Computed values

When ordered Mo0.375W0.625 (No. 25) is calculated with PET-OMAD-S (machine-learned potential), the bulk modulus is 287 GPa.
We ran PBEsol on Hf4GaPC2 (P-6m2) and found that its bulk modulus is 165 GPa.
When CsZnAs (No. 194) is calculated with PBEsol, the bulk modulus is 34 GPa.
We ran PBEsol on Cu3Sc2InO6 (No. 12) (remark: doubtful: it relaxed to a cell whose proportions differ from the given one's by over 8%) and found that its bulk modulus is 142 GPa.
When Pt2CoAl3 (No. 123) is calculated with PET-OMat-S (machine-learned potential), the bulk modulus is 180 GPa.
Measurements on Te (P3121) at ambient pressure find a bulk modulus of 23 GPa (298 K). When tellurium (No. 152) (at 1.5 GPa) is calculated with PBEsol, the bulk modulus is 47 GPa.
We ran PBEsol on VMoC (P31m) and found that its bulk modulus is 292 GPa.
We ran r2SCAN on NiPd3Si8 (No. 221) and found that its bulk modulus is 140 GPa.
We ran PET-OMAD-S+D3(BJ) (machine-learned potential) on InSb3SSe5 (No. 8) and found that its bulk modulus is 48 GPa.
We ran HSE06 on Ru4ZrGe3 (No. 229) and found that its bulk modulus is 242 GPa.
We ran SevenNet-l3i5 (machine-learned potential) on WMo2VC4 (Pmm2) and found that its bulk modulus is 363 GPa.
We ran SevenNet-l3i5 (machine-learned potential) on HgGaAlS3Se (No. 1) and found that its bulk modulus is 35 GPa.
We ran PET-OMAD-S (machine-learned potential) on Al8CuIr3 (No. 89) and found that its bulk modulus is 77 GPa.
When Sn6SSe4Te (No. 156) is calculated with PET-OMat-S (machine-learned potential), the bulk modulus is 31 GPa.
When Fe4PdPt3 (No. 139) is calculated with PBEsol, the bulk modulus is 222 GPa.
We ran MACE-MPA-0 (machine-learned potential) on KO3 (P21) (remark: doubtful: it relaxed to a cell whose proportions differ from the given one's by over 8%) and found that its bulk modulus is 16 GPa.
We ran PBEsol on K2GeCl6 (No. 87) and found that its bulk modulus is 14 GPa.
We ran PBEsol on Ti4NbMo3N4 (No. 107) and found that its bulk modulus is 250 GPa.
We ran PBEsol on Pd3Al2 (No. 139) and found that its bulk modulus is 173 GPa.
When TiZrSn2As2 (No. 99) is calculated with PBEsol, the bulk modulus is 103 GPa.
When Ca2RhCuGa (No. 44) is calculated with PBEsol, the bulk modulus is 68 GPa.
When AuCuF6 (R-3) is calculated with PBEsol, the bulk modulus is 26 GPa.
When CsLiPdF6 (No. 149) is calculated with SevenNet-0 (machine-learned potential), the bulk modulus is 24 GPa.
We ran B3LYP on Li2SiSe3 (No. 44) and found that its bulk modulus is 31 GPa.